TaWMoIr [F-43m] by PBE => electronic density of states near the Fermi level (within about 0.2 eV) 1.012 states/eV per atom, avg. Fermi velocity v_F 3.660 10⁵ m/s
wurtzite aluminum nitride [P6₃mc], +1% axial strain in the [112̄0] direction by mBJ => directionally averaged hole effective mass (harmonic mean) 0.746 mₑ